Calculated properties

Sn$_{4}$H$_{8}$N$_{2}$S$_{2}$ in C2/c, #15, +2% biaxial strain in the (001) plane by rVV10 → directionally averaged hole effective mass (harmonic mean) 2.408 m_e, energy relative to the unstrained structure 1.016 meV per atom, mean in-plane normal stress in the tension-positive convention 0.461 GPa
LaZrSbO$_{6}$ in P312, #149 by DFT-r2SCAN (remark: doubtful) → directionally averaged hole effective mass (harmonic mean) 2.134 m_e
CsRb2Ag3As2 in R-3m, -4.5% biaxial strain in the (0001) plane by LAK → directionally averaged hole effective mass (harmonic mean) 0.575 m_e
SrAg$_{6}$F$_{8}$ in R$\bar{3}$, #148 by DFT (LDA) (remark: doubtful) → directionally averaged hole effective mass (harmonic mean) 5.672 m_e